Computed values

Crystal & Space group & System & Functional & Remark & Result \\
\hline
Mn1 Si2 & I4/mmm & - & hybrid DFT (HSE06) & - & average DOS within approximately ±0.4 eV of the Fermi level 0.147 states/eV per atom; near-E$_F$ spin polarization 81.48 %; maximum spin magnetic moment on a single atom 1.329 μB \\
Ag1 Ga1 Hg2 Se4 & I-42m & - & N12 & - & calculated highest occupied to lowest unoccupied eigenvalue gap 0.069 eV \\
Cr1 N5 Ti2 Zr2 (110) surface & I4/mmm & film 4.4 angstroms in thickness & DFT (r2SCAN) & doubtful & average DOS within approximately ±0.2 eV of the Fermi level 0.397 states/eV per atom \\
LaRh2B2N & I4/mmm & O substituting for N, 1 in 5 & SevenNet-l3i5 (machine-learned potential) & - & ΔE$_{sub}$ -1.11 eV \\
Fe4 Hf5 Mo1 & P4/mmm & - & PET-OMat-S (machine-learned potential) & - & wavenumber of the lowest-lying optical phonon at the Brillouin zone centre (negative if imaginary) 43.77 cm^-1 \\
Cr12 Fe2 Ru1 & I4/m & - & PBEsol+DMFT & - & calculated band gap 0.00 eV \\
Ge7 Ta10 & P-31m & - & DFT (PBEsol) & - & average DOS within approximately ±0.4 eV of the Fermi level 0.465 states/eV per atom; Voigt–Reuss–Hill shear modulus 98.84 GPa; Hill Young's modulus E$_H$ 255.7 GPa; elastic stiffness constant C$_{11}$ 360.1 GPa; elastic stiffness constant C$_{12}$ 137.8 GPa; elastic stiffness constant C$_{13}$ 127.8 GPa \\
Cd2HgO3 & Imm2 & (010) surface, 16.2 Å film & HISS+SOC & - & EA 5.50 eV \\
Ba2 Bi1 O6 Ta1 & R-3 & C$_\text{O}$, substituted fraction x = 1/18 & SevenNet-0 (machine-learned potential) & - & ΔE$_{sub}$ 6.89 eV \\
Au5Ag4 & I4/mmm & - & DFT (PBEsol) & - & average DOS within approximately ±0.2 eV of the Fermi level 0.266 states/eV per atom \\
Al1 Co4 W1 (10-10) surface & P-3m1 & film 8.0 angstroms in thickness & DFT (r2SCAN) & - & average nearest-neighbor distance 2.394 angstrom; film thickness (nucleus to nucleus) 6.953 angstrom; shortest interatomic distance 2.264 angstrom \\
I2 Mg2 Se1 & P-3m1 & freestanding sheet, layer number N = 1 & HISS+SOC & - & calculated band gap 3.60 eV \\
Sr2RuTlO6 & C2/m & Ba substituting for Sr, 1 in 6 & DFT (PBEsol) & not the ground state; doubtful: the moment doesn't fit the electron count, so bands are partly filled on this k-mesh & average DOS within approximately ±0.4 eV of the Fermi level 0.230 states/eV per atom; near-E$_F$ spin polarization 64.11 %; M$_{tot}$ per cell 8.838 μB; maximum spin magnetic moment on a single atom 1.584 μB \\
B1 Ga1 In2 P4 & Pm & - & HISS & - & calculated largest energy gap near the Fermi level 1.255 eV; calculated highest occupied to lowest unoccupied eigenvalue gap 1.255 eV \\
Ge1 Se8 V4 & F-43m & Sb$_\text{Ge}$, substituted fraction x = 1/4 & DFT (r2SCAN) & - & lattice parameter a 10.41 angstrom; average distance from the dopant site to its 4 nearest neighbors 2.714 angstrom; per-atom volume change ΔV/V$_0$ 0.938 % \\
Ge1 La4 Mg3 & P4/mmm & - & DFT (PBEsol) & - & bulk modulus K 41 GPa \\
As1 Sb3 Sc6 Se2 & C2/m & neutral Sb$_\text{Se}$, 36-atom supercell, referenced to the pure elements & hybrid DFT (HSE06) & doubtful: it includes the strain energy of another functional's geometry & formation energy 1.28 eV \\
N2 Na1 Ta1 (110) surface & I-42d & film 3.8 angstroms in thickness & HISS & - & calculated band gap 2.34 eV \\
Ga1 In1 Se3 Te1 Zn1 & P1 & - & DFT (r2SCAN) & - & lattice parameter a 5.869 angstrom; lattice parameter b 5.874 angstrom; unit-cell edge length c 6.904 angstrom \\
Al15 Fe9 O32 & C2/m & - & DFT (r2SCAN) & not the ground state & average DOS within approximately ±0.4 eV of the Fermi level 0.209 states/eV per atom; near-E$_F$ spin polarization -99.99 %; maximum spin magnetic moment on a single atom 3.648 μB \\
Co2 Mo1 Ti3 (101) surface & P4/mmm & film 11.4 angstroms in thickness & hybrid DFT (HSE06) & - & WF 3.99 eV \\
Bi1 Ni1 Zr1 & F-43m & - & r2SCAN+rVV10 & - & V/N 20.0 Å^3/atom \\
MgCdHg2S4 & I-42m & Tl substituting for Cd, 1 in 8 & r2SCAN+D3(BJ)-ATM & doubtful: the moment doesn't fit the electron count, so bands are partly filled on this k-mesh & M$_{tot}$ per cell 0.750 μB; maximum spin magnetic moment on a single atom 0.154 μB \\
Ca5 Mn1 P4 & Cm & - & r2SCAN+rVV10 & not the ground state; doubtful: it includes the strain energy of another functional's geometry & heat of formation -1.21 eV per atom \\